r²SCAN+rVV10 run on cheremnykhite (Pb3Zn3V2TeO14), Al on the Pb site, 1-in-6 replacement finished: net spin magnetisation per cell = 1 Bohr magnetons, largest local magnetic moment (spin contribution) = 0.152 Bohr magnetons
HSEsol run on CoAsS (Pca21), (010) surface, 11.0 Å film finished: computed smallest direct gap = 1.038 eV
HSE12s run on (001)-oriented orthorhombic Ti3MoRh surface (Cmcm, #63), d_slab = 4.4 Å finished: computed bandgap energy = 0.00 eV
PBEsol run on tetragonal Sc2ZrCo3 (P4/mmm, #123), Ta on the Sc site, 1-in-8 replacement finished: electronic density of states near the Fermi level (within about 0.4 eV) = 0.780 states/eV per atom, spin polarization around the Fermi energy = 5.19 %, largest local magnetic moment (spin contribution) = 0.610 Bohr magnetons
HSE06 run on SrRhGe3 (I4mm), neutral Ge-on-Rh antisite, 25-atom cell, from the pure elements (remark: doubtful: it includes the strain energy of another functional's geometry) finished: formation energy = 2.09 eV
PBEsol run on rhombohedral Hf3TiS8 (R-3m, #166) finished: polycrystalline shear wave velocity = 2.384 km/s, Θ_D (elastic) = 283.5 K
r2SCAN run on La3Pt4Ge2Si2 (Immm), neutral Pt vacancy (4-fold site), 33-atom cell, from the pure elements finished: formation energy = 1.96 eV
PBEsol run on A-La2O3, Se on the O site (6-fold site), 1-in-18 replacement finished: ΔE_sub = 2.89 eV
PBEsol run on (110)-oriented tetragonal ZnHfN2 surface (I-42d, #122), d_slab = 8.3 Å finished: computed smallest direct gap = 1.411 eV
MACE-MPA-0 (machine-learned potential) run on tetragonal Ac4Ag4O4SeS3 (I4mm, #107) finished: volume per atom = 20.5 Å³ per atom
PET-OMat-S (machine-learned potential) run on CsRbAu2 (Amm2), (110) surface, 12.1 Å film finished: surface energy = 0.12 J m⁻²
HSEsol run on hexagonal NdPtIn (P-62m, #189) finished: electronic density of states near the Fermi level (within about 0.2 eV) = 0.524 states/eV per atom, spin polarization around the Fermi energy = -12.94 %, largest local magnetic moment (spin contribution) = 3.101 Bohr magnetons